Computed values

formula & system & theory & remark & average distance from N to its nearest neighbors [Å] & magnitude of the N off-centring from the lattice site [Å] & average first-nearest-neighbor (1NN) distance at the host site prior to substitution [Å] \\
\hline
ZnSe (F-43m) with N on 3.12% of the Se sites (6.9×10²⁰ cm⁻³) & periodic array of neutral dopants, at the undoped r2SCAN lattice, site symmetry -43m & r²SCAN & not checked against measurements & 1.970 & 0.00 & 2.454 \\